First-principles data

compound & space group & theory & vacuum work function [eV] \\
\hline
CS2V2 (0001) surface & P-3m1, no. 164 & r2SCAN & 5.69 \\